Computed values

formula  symmetry  theory  remark  incompressibility [GPa]
Ti5WCo4  P4/mmm  DFT-PBEsol  -  195
AlYO2S  P4mm  MACE-MPA-0 (machine-learned potential)  -  125
Ca4SrBaO6  C2/m  MACE-MPA-0 (machine-learned potential)  -  89
PbMnTeO6  P312  MACE-MPA-0 (machine-learned potential)  not the ground state  89
In4SrBa3P4  I4mm  PET-MAD-S 1.6 (machine-learned potential)  -  34
CuAu4  I4/mmm  PET-MAD-S 1.6 (machine-learned potential)  -  124
VW3C4  Fmm2  PET-OMat-S (machine-learned potential)  -  352
AuAg2In  I-4m2  PET-OMat-S (machine-learned potential)  -  86
SnTi3O  Cmcm  PET-OMat-S (machine-learned potential)  -  125
CdSr2O3  Immm  MACE-MPA-0 (machine-learned potential)  -  79
BiAu5S4  P-1  PET-MAD-S 1.6 (machine-learned potential)  -  45
Pd4RuTi3  P4/mmm  PET-OMAD-S (machine-learned potential)  -  181